Computed values

When RuCp2 on bare Ni(111) (coverage 1.20 per nm², intact) is calculated with r²SCAN+rVV10 (remark: partly dissociated, with a bond stretched by over 18%; at best metastable, as a reacted form is lower in r2SCAN+rVV10), the shortest bond from adsorbate Ru to surface Ni is 2.44 Å, the shortest bond from adsorbate C to surface Ni is 1.97 Å, the largest change in Ru-C bond length on adsorption is 2.543 Å, the largest change in C-H bond length on adsorption is 0.085 Å and the largest change in C-C bond length on adsorption is 0.047 Å.
When Bi on Si's site next to S on Si's site in diamond cubic Si in Fd-3m (net spin 0 μB at charge +1 and 1 μB at charge 0) is calculated with HISS (remark: it has rearranged away from the named sites), the mass-weighted displacement ΔQ between the charge states (+1/0) is 0.53 amu^½ Å and the largest displacement of an atom between the charge states (+1/0) is 0.05 Å.
We ran r2SCAN on an O atom (bonded to 4 In; 2.86 Å from the defect) at interstitial H (charge -1; as a hydroxyl; nearest metals In at 2.6 Å, In at 2.6 Å, Ga at 2.8 Å, Ga at 2.9 Å and In at 2.9 Å) in amorphous In-Ga oxide (In:Ga = 2:1) (remark: such values missed their lab check; a learned potential made the glass; it may ionize in a larger cell; metals trap two of the electrons, and in HSE06 such forms are almost never as stable as charge +1; includes a lasting rearrangement of the glass) and found that its quadrupole coupling C_Q of ¹⁷O is 1.97 MHz and its field-gradient asymmetry η is 0.20.
We ran rev-vdW-DF2 with HSE06 band edges on Y on Zn's site in MgZn7Se8 in F-43m (an ordered alloy, on the 4b site with 4 Se neighbours at a mean 2.47 Å, with the pure elements as reservoirs) (remark: not checked against measurements) and found that its formation energy with Fermi level in mid gap is -1.69 eV and its most stable charge with Fermi level in mid gap is 1 e.
We ran HSE06 ΔSCF on a Si atom (bonded to 4 O at 1.59 to 1.64 Å; bonded to the added O; 1.8 Å into the amorphous SiO2 from the interface) at interstitial O (charge 0; 0.4 Å into the amorphous SiO2 from the interface) in a stack of bilayer of a-Al2O3 on top of a-SiO2 (remark: atoms' shifts narrowly missed their lab check; one small model of the interface; includes a wider rearrangement of the stack; atoms move off their sites; a lower structure may be missing; the frozen core made Si's shifts 12% too large in test molecules) and found that its core-level Si 2p binding-energy shift (relative to the mean line inside the amorphous SiO2 without the defect) is -0.42 eV.
We ran ωB97M-V//ωB97X-D3(BJ) on gaseous Co(CO)2(NO)(SMe2) (name: dicarbonyl(dimethyl sulfide)(nitrosyl)cobalt) (remark: spin-contaminated) and found that its change in the cation's energy on relaxing from the neutral's geometry is -0.58 eV and its change in the anion's energy on relaxing from the neutral's geometry (the anion is in loosely held pieces) is -0.68 eV.
We ran DD-r²SCAN on Hg on the Ti site (HgTi) in rutile titanium(IV) oxide (net spin 0 μB at charge +2 and 1 μB at charge +1) (remark: one charge is never the lowest (negative U); depends on the cell's size; the host also self-traps holes; such barriers missed their lab check, and real ones can be far lower) and found that its Marcus capture barrier (hole capture at charge +1) is 0.00 eV.
We ran r2SCAN on As substituting for Ga near the interface of Al2O3 with the cation-terminated In0.5Ga0.5As(001) surface (6.5 Å into the In0.5Ga0.5As from interface 1, the upper cation-terminated (001) face of In0.5Ga0.5As against Al2O3, at a site bonded to 4 As) (remark: one site in one model; the same calculation in HSE06 missed its lab check) and found that its transition level above valence band of In0.5Ga0.5As (+1/0) is 0.17 eV.
We ran LC-ωPBE-D3(BJ)/SMD//B3LYP-D4 on the Si-N bond-breaking reaction in wet etching of silicon nitride by aqueous F⁻ (cluster model SiF3-NHSiF3) (3 further explicit waters, etchant at 1 mol/L, associative path) (remark: this method missed its lab check) and found that its Gibbs energy of the first transition state relative to the separated reactants (Si-F forms, 25 °C) is 20.1 kJ/mol, its Gibbs energy of the first intermediate relative to the separated reactants (adduct, 25 °C) is -48.1 kJ/mol, its Gibbs energy of the second transition state relative to the separated reactants (Si-O forms, 25 °C) is -23.3 kJ/mol, its Gibbs energy of the second intermediate relative to the separated reactants (adduct, 25 °C) is -33.5 kJ/mol, its Gibbs energy of the third transition state relative to the separated reactants (3 H transfers, 25 °C) is 4.5 kJ/mol and its Gibbs energy of the third intermediate relative to the separated reactants (adduct, 25 °C) is -43.4 kJ/mol.
We ran TASK on r²SCAN geometries on ZnTe (space group F-43m) doped with In to 1.1×10²¹ cm⁻³ (6.25% substitution of Zn) (periodic array of neutral dopants, at the undoped r2SCAN+rVV10 lattice, no spin-orbit coupling) (remark: not checked against measurements) and found that its calculated mean energy of the majority-spin impurity band in the gap (above the valence band edge) is 1.93 eV, its calculated bottom of the majority-spin impurity band in the gap (above the valence band edge) is 1.64 eV, its calculated top of the majority-spin impurity band in the gap (above the valence band edge) is 2.00 eV, its filling of the majority-spin impurity band in the gap is 100 %, its share on In of the majority-spin impurity band in the gap is 28 % and its share on In's neighbors of the majority-spin impurity band in the gap is 56 %.
When Ni3Si in Pm-3m (L12 structure, in tension along [110], other stresses relaxed) is calculated with r2SCAN (remark: past the first instability in r2SCAN), the shortest Ni-Ni distance (among the unstrained crystal's neighbours, at the highest stress) is 2.43 Å, the longest Ni-Ni distance (among the unstrained crystal's neighbours, at the highest stress) is 2.68 Å, the shortest Ni-Si distance (among the unstrained crystal's neighbours, at the highest stress) is 2.43 Å and the longest Ni-Si distance (among the unstrained crystal's neighbours, at the highest stress) is 2.68 Å.
We ran harmonic transition-state theory on RPBE//rev-vdW-DF2 on the reaction CHC* → CH* + C* on Al/Ru-terminated RuAl(110) and found that its log10 of the forward rate constant in s⁻¹ (200 °C) is 1.0, its log10 of the forward rate constant in s⁻¹ (300 °C) is 3.1, its log10 of the forward rate constant in s⁻¹ (400 °C) is 4.6 and its log10 of the backward rate constant in s⁻¹ (300 °C, per site at unit coverages) is -2.0.
When an ordered monolayer of the alcohol C8H18O (R-OH → RO* + ½ H2, R = octyl) on bare Ir(111) (5.24 molecules per nm², 1 per cell) is calculated with rev-vdW-DF2, the number of gauche bonds in the tails is 0 per cell, the mean number of bonds to the surface is 1 per molecule and the bond length from the molecule's O to the surface's Ir is 2.01 Å.
When an H atom (of a hydroxyl; nearest O at 0.976 and 2.27 Å; its O has Zn at 2.01 Å (which has 4 O), Zn at 2.14 Å (4 O), In at 2.49 Å (6 O)) at interstitial H (charge +1; as a hydroxyl; nearest metals Zn at 2.4 Å, Zn at 2.4 Å, Zn at 2.6 Å, Zn at 2.6 Å and In at 2.7 Å) in amorphous oxide of In and Zn in the atomic ratio 1:5 is calculated with HSE06 on r²SCAN geometries (remark: such values missed their lab check, which had only other elements; a learned potential made the glass), the quadrupole coupling C_Q of ²H is 0.274 MHz and the field-gradient asymmetry η is 0.02.
We ran rev-vdW-DF2//r²SCAN+rVV10 on the reaction Hf* + 4 Cl* + 4 CF3COOH(g) → Hf vacancy + Hf(CF3COO)4(g) + 4 HCl(g) at a top Hf atom (originally bonded to 4 O and 3 Cl) on Cl-terminated m-HfO2(-111) (9.2 Cl nm⁻²) (1.31 nm² cell) (remark: r2SCAN+rVV10 missed its lab check on which materials etch; includes the strain of a crowded layer; may include a rearrangement of the surface) and found that its overall reaction energy per atom removed is 0.87 eV.
When an O atom (bonded to 3 Hf at 2.09 to 2.17 Å; 4.8 Å from the defect's centre; 3.3 Å into the amorphous HfO2 from the SiO2/HfO2 interface nearest the channel's upper face) at an O vacancy (charge 0; 2.7 Å into the amorphous HfO2 from the SiO2/HfO2 interface nearest the channel's upper face) in a stack of HfO2/SiO2 on a (001)-oriented silicon substrate is calculated with HSE06 ΔSCF (remark: atoms' shifts narrowly missed their lab check; one small model of the interface; includes this model's interface dipole), the core-level O 1s binding-energy shift (relative to the mean line inside the amorphous SiO2 on the channel's upper face without the defect) is -1.58 eV.
We ran HSE06 on Hg on the Si site (HgSi) in zincblende Si0.5Ge0.5 (an ordered alloy, charge +1, spin 3/2, about Td symmetry, nucleus: Si with 4 Ge at 2.40 Å, 6.8 Å from the atom with the most spin, mean of 12 alike, the lower in isotropic coupling's size of 2 such) (remark: the ground state is unsure; probably depends on the cell's size; sensitive to the k-mesh; the isotropic part lacks core polarization) and found that its principal ²⁹Si hyperfine value (smallest in size) is 0.10 MHz, its principal ²⁹Si hyperfine value (middle in size) is 0.48 MHz and its principal ²⁹Si hyperfine value (largest in size) is 0.53 MHz.
When near-surface outward diffusion of atomic O in the Si-terminated TaSi2(10-12) slab (the most weakly bound atom of an adsorbed layer of 4.9 O atoms/nm² (5 per cell), with the others left on the surface, from its most stable site 2.15 to 4.3 Å deep to that up to 2.15 Å deep) is calculated with BEEF-vdW on rescaled rev-vdW-DF2 geometries (remark: not checked against measurements; not the effective barrier, as the route passes a lower minimum that would trap the atom), the energy of the saddle point relative to the starting site (without zero-point energy) is 0.32 eV.
When the first transition state in the aqueous cleavage of the Si-C bond of SiF3-CH2OH (a cluster model of a low-k film, as made or after a plasma) by OH⁻ (3 further explicit waters, etchant at 1 mol/L, associative path; at this point: Si-O forms and H transfer) is calculated with ωB97M-V/SMD//B3LYP-D4, the Si-C Wiberg bond order (bond to the leaving group) is 0.83, the intrinsic atomic orbital charge on the central Si is 1.94 e, the intrinsic atomic orbital charge on the leaving C is -0.47 e and the Si-O Wiberg bond order (forming bond) is 0.10.
When In diffusion in bulk fcc Rh is calculated with r2SCAN (remark: this method missed its lab check), the activation energy including any defect formation is 3.43 eV.
When the cleavage of the Si–N bond by aqueous OH⁻ in the SiF3-NHCH3 cluster model of SiCN (3 further explicit waters, etchant at 1 mol/L, associative path) is calculated with DLPNO-CCSD(T)/CBS//B3LYP-D4 plus ωB97M-V/SMD solvation (remark: this method missed its lab check), the Gibbs energy of the reactant complex relative to the separated reactants (25 °C) is 39.1 kJ/mol, the Gibbs energy of the first transition state relative to the separated reactants (Si-O forms, 25 °C) is 41.8 kJ/mol, the Gibbs energy of the first intermediate relative to the separated reactants (adduct, 25 °C) is 22.8 kJ/mol, the Gibbs energy of the second intermediate relative to the separated reactants (adduct, 25 °C) is -63.9 kJ/mol, the Gibbs energy of the third transition state relative to the separated reactants (3 H transfers, 25 °C) is -19.9 kJ/mol and the Gibbs energy of the third intermediate relative to the separated reactants (adduct, 25 °C) is -72.9 kJ/mol.
When an unsupported (001) nanosheet of 6 cation layers taken from the Pbcn polymorph of GeO2 (isostructural with α-PbO2) (indexed on a 4.3 × 5.3 × 4.8 Å cell, 2×1 cell, with 2 HF taken up on each face per 46 Å² cell) is calculated with one-shot HSE06 on r²SCAN+rVV10 orbitals and geometries (remark: not checked against measurements; sensitive to the arrangement of H; the k-mesh can miss a band edge), the ionisation energy (mean of both faces) is 9.25 eV, the electron affinity (mean of both faces) is 5.49 eV and the calculated band gap (counting any surface states) is 3.77 eV.
We ran HISS on a Si-site vacancy close to the SiO2/Si0.5Ge0.5(001) interface with relaxed Si0.5Ge0.5 (1.8 Å into the Si0.5Ge0.5 from interface 2, at a site bonded to 1 Ge + 1 O + 2 Si) (remark: one site in one model; not converged with the cell's size; the same calculation in HSE06 missed its lab check) and found that its transition level above valence band of Si0.5Ge0.5 (0/-1) is 0.41 eV and its transition level above valence band of Si0.5Ge0.5 (-1/-2) is 1.03 eV.
We ran rev-vdW-DF2 on HI adsorbed on Mo(110) already carrying 3.6 PF3 adsorbates per square nanometre (1.12 nm² cell) and found that its shortest bond from adsorbate I to surface Mo is 2.84 Å and its I-H bond length within the adsorbate is 1.69 Å.